Calculated properties

Ta(CH₃O)₅ + AlCl₃ → Ta(CH₃O)₄Cl + Al(CH₃O)Cl₂ (gas-phase ligand exchange) was studied in transition-state theory with Eckart tunneling on ωB97M-V//ωB97X-D3(BJ) (remark: not checked against measurements; in ωB97M-V at 300 °C it's limited by collisions, so only an upper bound; overstated, as the saddle lies below the reactants; the pair may be trapped as a complex), where its log10(k$_∞$/cm³ molecule⁻¹ s⁻¹) at 100 °C equals -9.6, its log10(k$_∞$/cm³ molecule⁻¹ s⁻¹) at 200 °C equals -9.6, its log10(k$_∞$/cm³ molecule⁻¹ s⁻¹) at 300 °C equals -9.6 and its log10(k$_∞$/cm³ molecule⁻¹ s⁻¹) at 400 °C equals -9.5.
the protolytic elimination of HCl from MoH$_3$Cl + H$_2$ to form MoH$_4$ in the gas phase was studied in transition-state theory with Eckart tunneling on PW6B95-D3(BJ)//ωB97X-D3(BJ) (remark: the same calculation in ωB97M-V missed its lab check on rates), where its log10(k$_∞$/cm³ molecule⁻¹ s⁻¹) at 100 °C equals -30.7, its log10(k$_∞$/cm³ molecule⁻¹ s⁻¹) at 200 °C equals -26.3, its log10(k$_∞$/cm³ molecule⁻¹ s⁻¹) at 300 °C equals -23.5 and its log10(k$_∞$/cm³ molecule⁻¹ s⁻¹) at 400 °C equals -21.5.
the protolytic elimination of HCl from WOCl$_4$ + CH$_3$SH to form WO(CH$_3$S)Cl$_3$ in the gas phase was studied in transition-state theory with Eckart tunneling on CCSD(T)//ωB97X-D3(BJ) (remark: the same calculation in ωB97M-V missed its lab check on rates; its basis overbinds saddles with such heavy atoms, so the barrier is probably too low), where its log10(k$_∞$/cm³ molecule⁻¹ s⁻¹) at 100 °C equals -17.0, its log10(k$_∞$/cm³ molecule⁻¹ s⁻¹) at 200 °C equals -16.4, its log10(k$_∞$/cm³ molecule⁻¹ s⁻¹) at 300 °C equals -16.0 and its log10(k$_∞$/cm³ molecule⁻¹ s⁻¹) at 400 °C equals -15.7.
Within transition-state theory with Eckart tunneling on PW6B95-D3(BJ)//ωB97X-D3(BJ), the gas-phase reaction Si(CH3)3(NHSi(CH3)3) + SiCl(OSiH3)3 → SiCl(CH3)3 + Si(CH3)3(NHSi(OSiH3)3) (second reactant: a molecular model of a chloride; surface modeled: silica) (remark: not checked against measurements; part of the path wasn't followed, so the barrier may be higher) is found to have a log10(k$_∞$/cm³ molecule⁻¹ s⁻¹) at 100 °C of -28.3, a log10(k$_∞$/cm³ molecule⁻¹ s⁻¹) at 200 °C of -26.3, a log10(k$_∞$/cm³ molecule⁻¹ s⁻¹) at 300 °C of -24.9 and a log10(k$_∞$/cm³ molecule⁻¹ s⁻¹) at 400 °C of -23.9.
the gas-phase ligand exchange Ru(acac)2(CO)2 + Al(CH3)3 → Ru(acac)(CH3)(CO)2 + Al(acac)(CH3)2 (acac: acetylacetonate) was studied in transition-state theory with Eckart tunneling on PBE0-D3(BJ)//ωB97X-D3(BJ) (ωB97X-V for some structures) (remark: not checked against measurements), where its log10(k$_∞$/cm³ molecule⁻¹ s⁻¹) at 100 °C equals -19.3, its log10(k$_∞$/cm³ molecule⁻¹ s⁻¹) at 200 °C equals -18.5, its log10(k$_∞$/cm³ molecule⁻¹ s⁻¹) at 300 °C equals -17.9 and its log10(k$_∞$/cm³ molecule⁻¹ s⁻¹) at 400 °C equals -17.5.
the gas-phase protolysis Sn(CH3O)2(CH3)2 + CH3OH → Sn(CH3O)3(CH3) + CH4 was studied in transition-state theory with Eckart tunneling on r²SCAN-D4//ωB97X-D3(BJ) (remark: the same calculation in ωB97M-V missed its lab check on rates), where its log10(k$_∞$/cm³ molecule⁻¹ s⁻¹) at 100 °C equals -28.5, its log10(k$_∞$/cm³ molecule⁻¹ s⁻¹) at 200 °C equals -25.7, its log10(k$_∞$/cm³ molecule⁻¹ s⁻¹) at 300 °C equals -23.7 and its log10(k$_∞$/cm³ molecule⁻¹ s⁻¹) at 400 °C equals -22.3.
the exchange reaction MoO$_2$I$_2$(g) + TiCl$_4$(g) → MoO$_2$ClI(g) + TiCl$_3$I(g) was studied in transition-state theory with Eckart tunneling on r²SCAN-D4//ωB97X-D3(BJ) (remark: not checked against measurements), where its log10(k$_∞$/cm³ molecule⁻¹ s⁻¹) at 100 °C equals -20.4, its log10(k$_∞$/cm³ molecule⁻¹ s⁻¹) at 200 °C equals -19.4, its log10(k$_∞$/cm³ molecule⁻¹ s⁻¹) at 300 °C equals -18.7 and its log10(k$_∞$/cm³ molecule⁻¹ s⁻¹) at 400 °C equals -18.2.
Within transition-state theory with Eckart tunneling on r²SCAN-D4//ωB97X-D3(BJ), the gas-phase protolysis Si(CH3)(N(CH3)2)(OCH3)2 + CH3OH → Si(N(CH3)2)(OCH3)3 + CH4 (remark: the same calculation in ωB97M-V missed its lab check on rates) is found to have a log10(k$_∞$/cm³ molecule⁻¹ s⁻¹) at 100 °C of -36.8, a log10(k$_∞$/cm³ molecule⁻¹ s⁻¹) at 200 °C of -32.5, a log10(k$_∞$/cm³ molecule⁻¹ s⁻¹) at 300 °C of -29.5 and a log10(k$_∞$/cm³ molecule⁻¹ s⁻¹) at 400 °C of -27.5.
Within transition-state theory with Eckart tunneling on ωB97M-V//ωB97X-D3(BJ), the gas-phase ligand exchange Ir(Me-amd)(CO)2 + SiH3N(CH3)2 → Ir(N(CH3)2)(CO)2 + SiH3N(C(CH3)(NCH3))(CH3) (Me-amd: N,N'-dimethylacetamidinate) (remark: not checked against measurements; a far lower saddle may exist) is found to have a log10(k$_∞$/cm³ molecule⁻¹ s⁻¹) at 100 °C of -26.6, a log10(k$_∞$/cm³ molecule⁻¹ s⁻¹) at 200 °C of -24.5, a log10(k$_∞$/cm³ molecule⁻¹ s⁻¹) at 300 °C of -23.2 and a log10(k$_∞$/cm³ molecule⁻¹ s⁻¹) at 400 °C of -22.2.
the gas-phase ligand exchange WOF₄ + (CH₃)₂NNH₂ → WO(CH₃N(CH₃)NH)F₃ + HF was studied in transition-state theory with Eckart tunneling on CCSD(T)//ωB97X-D3(BJ) (remark: the same calculation in ωB97M-V missed its lab check on rates; overstated, as the saddle lies below the reactants; its basis overbinds saddles with such heavy atoms, so the barrier is probably too low), where its log10(k$_∞$/cm³ molecule⁻¹ s⁻¹) at 100 °C equals -12.5, its log10(k$_∞$/cm³ molecule⁻¹ s⁻¹) at 200 °C equals -13.1, its log10(k$_∞$/cm³ molecule⁻¹ s⁻¹) at 300 °C equals -13.5 and its log10(k$_∞$/cm³ molecule⁻¹ s⁻¹) at 400 °C equals -13.7.
the gas-phase ligand transfer Ru(CH₂CHCH₂)₂(1,5-cod) + AlCl₃ → Ru(CH₂CHCH₂)(1,5-cod)Cl + Al(CH₂CHCH₂)Cl₂ (cod: 1,5-cyclooctadiene) was studied in transition-state theory with Eckart tunneling on r²SCAN-D4//ωB97X-D3(BJ) (remark: not checked against measurements; in ωB97M-V at 300 °C it's limited by the products' separation, so only an upper bound), where its log10(k$_∞$/cm³ molecule⁻¹ s⁻¹) at 100 °C equals -23.0, its log10(k$_∞$/cm³ molecule⁻¹ s⁻¹) at 200 °C equals -19.5, its log10(k$_∞$/cm³ molecule⁻¹ s⁻¹) at 300 °C equals -17.3 and its log10(k$_∞$/cm³ molecule⁻¹ s⁻¹) at 400 °C equals -16.0.
Within transition-state theory with Eckart tunneling on PW6B95-D3(BJ)//ωB97X-D3(BJ), the protolytic elimination of HBr from BBr$_2$OCH$_3$ + CH$_3$OH to form BBr(OCH$_3$)$_2$ in the gas phase (remark: the same calculation in ωB97M-V missed its lab check on rates) is found to have a log10(k$_∞$/cm³ molecule⁻¹ s⁻¹) at 100 °C of -16.3, a log10(k$_∞$/cm³ molecule⁻¹ s⁻¹) at 200 °C of -16.0, a log10(k$_∞$/cm³ molecule⁻¹ s⁻¹) at 300 °C of -15.8 and a log10(k$_∞$/cm³ molecule⁻¹ s⁻¹) at 400 °C of -15.7.
Within transition-state theory with Eckart tunneling on PW6B95-D3(BJ)//ωB97X-D3(BJ), the protolytic elimination of HCl from NbCl$_5$ + PH$_3$ to form Nb(PH$_2$)Cl$_4$ in the gas phase (remark: the same calculation in ωB97M-V missed its lab check on rates) is found to have a log10(k$_∞$/cm³ molecule⁻¹ s⁻¹) at 100 °C of -25.0, a log10(k$_∞$/cm³ molecule⁻¹ s⁻¹) at 200 °C of -22.5, a log10(k$_∞$/cm³ molecule⁻¹ s⁻¹) at 300 °C of -20.8 and a log10(k$_∞$/cm³ molecule⁻¹ s⁻¹) at 400 °C of -19.6.
Within transition-state theory with Eckart tunneling on PW6B95-D3(BJ)//ωB97X-D3(BJ), the gas-phase oxygen atom transfer (OAT) reaction of RuCl₂(CO)₂ with N₂O forming RuOCl₂(CO)₂ and N₂ (remark: the same calculation in ωB97M-V missed its lab check on rates; a far lower saddle may exist) is found to have a log10(k$_∞$/cm³ molecule⁻¹ s⁻¹) at 100 °C of -27.4, a log10(k$_∞$/cm³ molecule⁻¹ s⁻¹) at 200 °C of -24.3, a log10(k$_∞$/cm³ molecule⁻¹ s⁻¹) at 300 °C of -22.3 and a log10(k$_∞$/cm³ molecule⁻¹ s⁻¹) at 400 °C of -20.9.
the protolytic elimination of H$_2$ from AlH(CH$_3$)$_2$ + CH$_3$SH to form Al(CH$_3$S)(CH$_3$)$_2$ in the gas phase was studied in transition-state theory with Eckart tunneling on PBE0-D3(BJ)//ωB97X-D3(BJ) (remark: the same calculation in ωB97M-V missed its lab check on rates; overstated, as the saddle lies below the reactants), where its log10(k$_∞$/cm³ molecule⁻¹ s⁻¹) at 100 °C equals -11.5, its log10(k$_∞$/cm³ molecule⁻¹ s⁻¹) at 200 °C equals -12.1, its log10(k$_∞$/cm³ molecule⁻¹ s⁻¹) at 300 °C equals -12.5 and its log10(k$_∞$/cm³ molecule⁻¹ s⁻¹) at 400 °C equals -12.7.
the exchange reaction SiH$_2$ClCH$_3$(g) + Al(CH$_3$)$_3$(g) → SiH$_2$(CH$_3$)$_2$(g) + Al(CH$_3$)$_2$Cl(g) was studied in transition-state theory with Eckart tunneling on ωB97M-V//ωB97X-D3(BJ) (remark: not checked against measurements), where its log10(k$_∞$/cm³ molecule⁻¹ s⁻¹) at 100 °C equals -26.3, its log10(k$_∞$/cm³ molecule⁻¹ s⁻¹) at 200 °C equals -23.9, its log10(k$_∞$/cm³ molecule⁻¹ s⁻¹) at 300 °C equals -22.3 and its log10(k$_∞$/cm³ molecule⁻¹ s⁻¹) at 400 °C equals -21.2.
Within transition-state theory with Eckart tunneling on PBE0-D3(BJ)//ωB97X-D3(BJ), the gas-phase protolysis Pt(MeCp)(CH3)I2 + HI → Pt(MeCp)I3 + CH4 (remark: the same calculation in ωB97M-V missed its lab check on rates) is found to have a log10(k$_∞$/cm³ molecule⁻¹ s⁻¹) at 100 °C of -30.6, a log10(k$_∞$/cm³ molecule⁻¹ s⁻¹) at 200 °C of -27.1, a log10(k$_∞$/cm³ molecule⁻¹ s⁻¹) at 300 °C of -24.8 and a log10(k$_∞$/cm³ molecule⁻¹ s⁻¹) at 400 °C of -23.1.
Within transition-state theory with Eckart tunneling on ωB97M-V//ωB97X-D3(BJ) (ωB97X-V for some structures), the exchange reaction W(CH$_3$)F$_5$(g) + Al(CH$_3$)$_3$(g) → W(CH$_3$)$_2$F$_4$(g) + Al(CH$_3$)$_2$F(g) (remark: not checked against measurements; in ωB97M-V at 300 °C it's limited by collisions, so only an upper bound; overstated, as the saddle lies below the reactants) is found to have a log10(k$_∞$/cm³ molecule⁻¹ s⁻¹) at 100 °C of -9.5, a log10(k$_∞$/cm³ molecule⁻¹ s⁻¹) at 200 °C of -9.5, a log10(k$_∞$/cm³ molecule⁻¹ s⁻¹) at 300 °C of -9.5 and a log10(k$_∞$/cm³ molecule⁻¹ s⁻¹) at 400 °C of -9.6.
Within transition-state theory with Eckart tunneling on CCSD(T)//ωB97X-D3(BJ), the protolytic elimination of HCl from GeCl$_3$NH$_2$ + NH$_3$ to form GeCl$_2$(NH$_2$)$_2$ in the gas phase (remark: the same calculation in ωB97M-V missed its lab check on rates; its basis overbinds saddles with such heavy atoms, so the barrier is probably too low) is found to have a log10(k$_∞$/cm³ molecule⁻¹ s⁻¹) at 100 °C of -19.6, a log10(k$_∞$/cm³ molecule⁻¹ s⁻¹) at 200 °C of -18.5, a log10(k$_∞$/cm³ molecule⁻¹ s⁻¹) at 300 °C of -17.7 and a log10(k$_∞$/cm³ molecule⁻¹ s⁻¹) at 400 °C of -17.1.
Within transition-state theory with Eckart tunneling on PBE0-D3(BJ)//ωB97X-D3(BJ), the gas-phase protolysis W(CH3)5(NH2) + NH3 → W(CH3)4(NH2)2 + CH4 (remark: the same calculation in ωB97M-V missed its lab check on rates) is found to have a log10(k$_∞$/cm³ molecule⁻¹ s⁻¹) at 100 °C of -22.3, a log10(k$_∞$/cm³ molecule⁻¹ s⁻¹) at 200 °C of -20.9, a log10(k$_∞$/cm³ molecule⁻¹ s⁻¹) at 300 °C of -19.9 and a log10(k$_∞$/cm³ molecule⁻¹ s⁻¹) at 400 °C of -19.1.
the protolytic cleavage of a ligand from VCl$_4$ by CH$_3$CH(CH$_3$)OH yielding V(CH$_3$CH(CH$_3$)O)Cl$_3$ and HCl in the gas phase was studied in transition-state theory with Eckart tunneling on ωB97M-V//ωB97X-D3(BJ) (remark: this method missed its lab check on rates), where its log10(k$_∞$/cm³ molecule⁻¹ s⁻¹) at 100 °C equals -16.0, its log10(k$_∞$/cm³ molecule⁻¹ s⁻¹) at 200 °C equals -15.7, its log10(k$_∞$/cm³ molecule⁻¹ s⁻¹) at 300 °C equals -15.6 and its log10(k$_∞$/cm³ molecule⁻¹ s⁻¹) at 400 °C equals -15.4.
Within transition-state theory with Eckart tunneling on PW6B95-D3(BJ)//ωB97X-D3(BJ), the exchange reaction SiBr$_4$(g) + GeH$_4$(g) → SiHBr$_3$(g) + GeH$_3$Br(g) (remark: not checked against measurements) is found to have a log10(k$_∞$/cm³ molecule⁻¹ s⁻¹) at 100 °C of -38.2, a log10(k$_∞$/cm³ molecule⁻¹ s⁻¹) at 200 °C of -32.9, a log10(k$_∞$/cm³ molecule⁻¹ s⁻¹) at 300 °C of -29.4 and a log10(k$_∞$/cm³ molecule⁻¹ s⁻¹) at 400 °C of -26.9.
the gas-phase protolysis MoO(CH3O)3Cl + CH3OH → MoO(CH3O)4 + HCl was studied in transition-state theory with Eckart tunneling on r²SCAN-D4//ωB97X-D3(BJ) (remark: the same calculation in ωB97M-V missed its lab check on rates), where its log10(k$_∞$/cm³ molecule⁻¹ s⁻¹) at 100 °C equals -14.6, its log10(k$_∞$/cm³ molecule⁻¹ s⁻¹) at 200 °C equals -14.5, its log10(k$_∞$/cm³ molecule⁻¹ s⁻¹) at 300 °C equals -14.6 and its log10(k$_∞$/cm³ molecule⁻¹ s⁻¹) at 400 °C equals -14.6.
the exchange reaction MoO$_2$(CH$_3$)Cl(g) + Al(CH$_3$)$_3$(g) → MoO$_2$(CH$_3$)$_2$(g) + Al(CH$_3$)$_2$Cl(g) was studied in transition-state theory with Eckart tunneling on CCSD(T)//ωB97X-D3(BJ) (remark: not checked against measurements; part of the path wasn't followed, so the barrier may be higher; overstated, as the saddle lies below the reactants; its basis overbinds saddles with such heavy atoms, so the barrier is probably too low), where its log10(k$_∞$/cm³ molecule⁻¹ s⁻¹) at 100 °C equals -10.1, its log10(k$_∞$/cm³ molecule⁻¹ s⁻¹) at 200 °C equals -11.1, its log10(k$_∞$/cm³ molecule⁻¹ s⁻¹) at 300 °C equals -11.8 and its log10(k$_∞$/cm³ molecule⁻¹ s⁻¹) at 400 °C equals -12.2.